Formula	Symmetry	Functional	Remark	E$_{form}$ [eV per atom]
HfZr$_3$O$_8$	Pm, no. 6	r2SCAN	doubtful: two programs disagree under PBEsol	-3.67
CaPdCu$_4$	F$\bar{4}$3m, no. 216	r2SCAN	-	-0.21